{"compound": "cobalt diffusing through bulk iridium", "method": "r2SCAN", "remark": "this method missed its lab check", "ΔE_sub of Co relative to the most stable Co state there [eV]": 0.00, "relative stability of the Co_Ir–V_Ir pair (energy above the most stable Co state there) [eV]": 1.66}